Computed values

the study of a defect (r2SCAN, against HSE06's band edges) run on Be4Te3Se (P-4m2), Ag on Be's site finished: defect formation energy at mid-gap under the most favorable growth conditions = 0.41 eV